Simulation summary

GaN, Mo replacing Ga, charge +1, spin 1, about C3v symmetry, nucleus: Ga with 4 N at 1.93 to 1.98 Å, 3.24 Å from the atom with the most spin, mean of 6 alike by PBEsol on HSE06 geometries → quadrupole coupling eQVzz/h of ⁶⁹Ga 13.4 MHz, net spin on the atom (in its Voronoi cell) 0.014 electrons